We ran r2SCAN+rVV10 on dual cation-doped m-Hf0.5Zr0.5O2 (P21/c) with La on 6.25% and Gd on 6.25% of cation sites and charge-compensating vacancies on 3.12% of O sites (zero external stress, random alloy modelled by one Hf14Zr14La2Gd2O62 SQS) and found that its effective number of nearest neighbors of La is 6.4, its average first-shell bond length of La is 2.402 Å, its effective number of nearest neighbors of Hf is 6.5, its average first-shell bond length of Hf is 2.124 Å, its effective number of nearest neighbors of Zr is 6.4 and its average first-shell bond length of Zr is 2.136 Å.
When monoclinic Hf0.5Zr0.5O2 of space group P21/c doped with La at a 6.25% cation-site fraction and H at a 3.12% anion-site fraction (zero external stress, random alloy modelled by one Hf15Zr15La2O62H2 SQS) is calculated with r2SCAN+rVV10, the effective number of nearest neighbors of La is 6.6, the average first-shell bond length of La is 2.335 Å, the effective number of nearest neighbors of Hf is 6.7, the average first-shell bond length of Hf is 2.126 Å, the effective number of nearest neighbors of Zr is 6.7 and the average first-shell bond length of Zr is 2.141 Å.
We ran r2SCAN+rVV10 on t-phase Hf0.5Zr0.5O2 (space group P42/nmc) with 9.38 cation% La and 9.38 cation% V (zero external stress, random alloy modelled by one Hf13Zr13La3V3O64 SQS) (remark: the tetragonal cell is distorted, and is tetragonal only on average) and found that its effective number of nearest neighbors of La is 7.7, its average first-shell bond length of La is 2.425 Å, its effective number of nearest neighbors of Hf is 6.4, its average first-shell bond length of Hf is 2.129 Å, its effective number of nearest neighbors of Zr is 6.4 and its average first-shell bond length of Zr is 2.141 Å.
We ran r2SCAN+rVV10 on layered perovskite Sr5Ti4O13 (Ruddlesden-Popper) with 1 La and 1 Na in place of Sr for every 2 formula units (energetically preferred among sampled configurations, mechanically free, P1 structure) (remark: not checked against measurements) and found that its effective number of neighbours coordinating lanthanum is 10.5, its maximum deviation of lanthanum from its ideal crystallographic position is 0.04 Å, its average bond length d_av of Na is 2.672 Å, its shortest Na bond length is 2.498 Å, its effective number of neighbours coordinating sodium is 8.7 and its maximum deviation of sodium from its ideal crystallographic position is 0.04 Å.
When antipolar orthorhombic (Pbca) HfO2 doped with 6.25 cat.% La, charge-compensated by oxygen vacancies on 1.56% of the O sites (on a (001) polar-phase template at -1% epitaxial strain, in its own energetically favored orientation, one Hf30La2O63 quasirandom configuration) is calculated with r2SCAN+rVV10, the effective number of nearest neighbors of La is 6.5, the average first-shell bond length of La is 2.380 Å, the effective number of nearest neighbors of Hf is 6.7, the average first-shell bond length of Hf is 2.127 Å, the effective number of nearest neighbors of O is 3.4 and the average first-shell bond length of O is 2.131 Å.